(1 1̄ 1) MgFe(CO₃)₂ surface in P1̄, terminated by 2 O, with MgFeC₂O₂ beneath
functional: r²SCAN+U
directionally averaged tensile surface stress: 1.3 N/m

Ag₂HgI₄ in P4̄2m, Ag antisite on the Hg site, in equilibrium with the host's decomposition products
functional: r²SCAN+rVV10 with HSE06 band edges
remark: further charges may be stable
formation energy (E_F = E_g/2): 0.38 eV